DFT results

rhombohedral Ba<sub>2</sub>OS (space group R-3m, #166), (11-20) surface plane, film thickness 6.2 Å | DFT (PBEsol) | ionization potential 3.61 eV
chromium silicon telluride (CrSiTe<sub>3</sub>), chromium-site iron in a sheet, on 1 of 6 sublattice sites | MACE-MPA-0 (machine-learned potential) | substitution energy 0.81 eV